Computed values

* orthorhombic CuRu4Ta3 (Pmmm), v_Ru[0] defect (next to 6 Ru and 8 Ta), 32-atom supercell, elemental reference states: HSE (remark: doubtful: it includes the strain energy of another functional's geometry) formation energy 2.48 eV
* monoclinic GeSi7C7Sn (Cm), Si_C[0] defect (site 2 of 7), 48-atom supercell, elemental reference states: rMS-RPBEl (remark: doubtful: it includes the strain energy of another functional's geometry) formation energy 3.01 eV
* MnAuCu6 (P-6m2), neutral Mn-on-Cu antisite (site 1 of 2), 24-atom cell, from the pure elements: BEEF-vdW (remark: not the ground state; doubtful: it includes the strain energy of another functional's geometry) formation energy 0.43 eV
* tetragonal AlZnCuNi (P4mm), v_Cu[0] defect, 32-atom supercell, elemental reference states: GGA-PBEsol formation energy 0.60 eV
* Fe5Co2Ni (I4/mmm), neutral Ni-on-Co antisite, 32-atom cell, from the pure elements: r²SCAN formation energy 0.55 eV
* trigonal Sn8Cu7Au (P-3m1), v_Sn[0] defect (site 3 of 4), 48-atom supercell, elemental reference states: r²SCAN+D3(BJ)-ATM+SOC (remark: doubtful: it includes the strain energy of another functional's geometry) formation energy 1.76 eV
* triclinic La6As2P3Se (P-1), v_P[0] defect (site 1 of 2), 36-atom supercell, elemental reference states: r²SCAN formation energy 4.26 eV
* tetragonal Pt14FeTi (P4/mmm), v_Pt[0] defect (site 5 of 5), 32-atom supercell, elemental reference states: BEEF-vdW (remark: doubtful: it includes the strain energy of another functional's geometry) formation energy 0.94 eV
* tetragonal Zn5S2SeTe2 (I-4m2), v_S[0] defect, 30-atom supercell, elemental reference states: HSE formation energy 3.54 eV
* orthorhombic NbAg3Se2Te2 (Cmm2), Nb_Te[0] defect, 32-atom supercell, elemental reference states: r²SCAN+D3(BJ) (remark: doubtful: it includes the strain energy of another functional's geometry) formation energy 5.44 eV
* triclinic GeSiC (P1), Si_Ge[0] defect (site 1 of 4), 48-atom supercell, elemental reference states: DFT-LDA (remark: doubtful: it includes the strain energy of another functional's geometry) formation energy -0.15 eV
* hexagonal Ta4B3Sn (P63/mmc), v_B[0] defect (site 1 of 2), 48-atom supercell, elemental reference states: PET-OMat-S (machine-learned potential) formation energy 1.49 eV